compound & case & method & remark & result \\
\hline
amorphous In-Ga oxide (In:Ga = 2:1) & O atom (bonded to 4 In at 2.11 to 2.53 Å), defect-free, quenched sample 4 & r²SCAN with semicore states & such values missed their lab check; a learned potential made the glass & ¹⁷O quadrupolar coupling constant C_Q 2.69 MHz \\
amorphous ternary oxide containing indium and zinc in a mole ratio of 2 to 1 & O atom (neighbours In at 2.10 Å (which has 5 O), In at 2.11 Å (3 O), In at 2.29 Å (6 O); 2.41 Å from the defect) at an O vacancy (charge 0; the missing O was bonded to 4 In; nearest metals In at 1.7 Å, In at 2.4 Å, In at 2.5 Å, In at 2.8 Å and Zn at 3.7 Å) & LAK on r²SCAN geometries & such values missed their lab check; a learned potential made the glass; includes a lasting rearrangement of the glass & ¹⁷O quadrupolar coupling constant C_Q 4.98 MHz; quadrupolar asymmetry 0.77 \\